First-principles data

At the PBEsol level, orthorhombic Al1 B2 P3 in Imm2, orthorhombic (remark: doubtful: the gap is so narrow that the bands may be inverted) shows a m$_{e}$* of 0.33 m₀.
According to PBE, monoclinic Al1 Ga1 N3 Y1 in Cm, monoclinic has a m$_{e}$* of 0.69 m₀.
At the GFN1-xTB (tight binding) level, trigonal C6 Si5 Sn1 in P3m1, trigonal (6 GPa) shows a m$_{e}$* of 0.73 m₀.
At the WC level, tetragonal Ca4 Se1 Te3 in P$\bar{4}$m2, tetragonal shows a m$_{e}$* of 0.27 m₀.